DFT results

Calculations on a MgAg₂In(1 1 0) slab in Fm3̄m (9.4 Å slab) with r²SCAN yield a mean NN distance of 2.854 angstrom, a slab thickness d between the centres of the outermost atoms of 7.849 angstrom and a separation of the closest pair of atoms of 2.840 angstrom.
With HSE, we obtain for a Pb₃SnS₃Se(112̄0) slab in R3m (4.2 Å slab) a mean NN distance of 2.686 angstrom, a slab thickness d between the centres of the outermost atoms of 2.206 angstrom and a separation of the closest pair of atoms of 2.582 angstrom.
Calculations on a TiPt₇(1 0 0) slab in I4/mmm (9.7 Å slab) with r²SCAN yield a mean NN distance of 2.689 angstrom, a slab thickness d between the centres of the outermost atoms of 7.776 angstrom and a separation of the closest pair of atoms of 2.611 angstrom.
With GGA-PBEsol, we obtain for a FePtNi₂(1 0 0) slab in I4/mmm (5.5 Å slab) a mean NN distance of 2.497 angstrom, a slab thickness d between the centres of the outermost atoms of 3.623 angstrom and a separation of the closest pair of atoms of 2.468 angstrom.